DFT results

Q: What does HSE06 hybrid DFT give for ilmenite-type lithium niobate?
A: The calculated widest DOS gap near the Fermi level E_F is 5.623 eV and the calculated energy of the lowest unoccupied state relative to the highest occupied state is 5.623 eV.
As measured, LiNbO3 (R3c) has a band gap of 4.0 eV (approximate value).